Task: estimate the r2SCAN result for rhombohedral Rb2Pu(BO3)2 [No. 166].
Answer: energy above hull 28 meV/atom, cohesive energy 5.83 eV/atom, density 5.37 g/cm³ and formation energy with spin-orbit coupling -2.735 eV/atom

Q: What does r²SCAN+U+rVV10 give for Rb3Ag2NiCl8 [P-3m1]?
A: The plasma frequency is 0.77 eV, the rms Fermi velocity is 1.94 ×10⁵ m/s, the resistivity times mean free path is 173 ×10⁻¹⁶ Ω m², the lowest plasma frequency is 0.18 eV, the highest plasma frequency is 0.94 eV and the resistivity times mean free path along best axis is 118 ×10⁻¹⁶ Ω m².

Q: What does r²SCAN + SOC give for orthorhombic La3O4Br [No. 63]?
A: The valence spin splitting is 0.00 meV, the valence spin splitting coefficient α is 0.00 eV Å, the conduction spin splitting is 0.00 meV and the conduction spin splitting coefficient α is 0.00 eV Å.

Task: estimate the r2SCAN result for tetragonal FeCo4Ga3 [No. 123].
Answer: volume 11.6 Å³ per atom

Q: What does r2SCAN give for rhombohedral In6AsO12 [No. 148]?
A: The formation energy is -1.64 eV per atom.

Task: estimate the r2SCAN result for orthorhombic ordered Sc3.5Ga1.5N [No. 65] (remark: metallic, and in good metals electrons carry most of the heat).
Answer: bulk over shear modulus 1.42, longitudinal sound speed 6.67 km/s, transverse sound speed 4.02 km/s, mean sound speed 4.44 km/s, Debye temperature 513 K and minimum lattice thermal conductivity 1.2 W/(m K)

Task: estimate the r2SCAN result for rhombohedral Ca3AgAl8 [No. 160].
Answer: unscreened plasma energy of free electrons 5.15 eV, least unscreened plasma energy over polarisations 4.57 eV, lowest plasmon 13.39 eV, plasmonic quality −ε1/ε2 at 633 nm 0.53, sunlight absorbed by an opaque piece 30 % and daylight through a 10 nm film 21 %

Task: estimate the r²SCAN+rVV10 result for hexagonal KAuTe [No. 194].
Answer: reflectance (450 nm) 26 %, reflectance (550 nm) 24 %, reflectance (633 nm) 23 % and reflectance (650 nm) 23 %

Q: What does r²SCAN+rVV10 give for orthorhombic Tl2PdBr3F [No. 38]?
A: The mean electron effective mass is 0.73 electron masses.

Q: What does r2SCAN give for orthorhombic KSr2F6 [No. 71]?
A: The volume is 17.3 Å³ per atom.

Q: What does r2SCAN give for tetragonal MgNi7As2 [No. 139]?
A: The permittivity at 633 nm (ε1) is -7.6 and the permittivity at 633 nm (ε2) is 20.

Task: estimate the r²SCAN+rVV10 result for triclinic SrAg2PbCl8 [No. 2].
Answer: mean Bader charge (Ag) 0.85 e, mean Bader charge (Sr) 1.65 e, mean Bader charge (Pb) 1.38 e and mean Bader charge (Cl) -0.59 e

Task: estimate the r2SCAN result for Zr6MnAg [I4/mmm].
Answer: bulk modulus 94 GPa

Task: estimate the r2SCAN result for tetragonal Ba3Ge2 [No. 127].
Answer: mean Bader basin volume (Ba) 35.1 Å³ and mean Bader basin volume (Ge) 40.0 Å³

Q: What does r2SCAN give for monoclinic Ba2LaTaO6 [No. 12]?
A: The shear modulus is 45.3 GPa, the Young's modulus is 122 GPa, the Poisson ratio is 0.35, the density is 7.08 g/cm³, the hydrostatic bulk modulus is 131 GPa and the universal anisotropy index is 1.0.

Task: estimate the r²SCAN+rVV10 result for rhombohedral BaSn3As3 [No. 148].
Answer: permittivity at 633 nm (ε1) 12 and permittivity at 633 nm (ε2) 5.1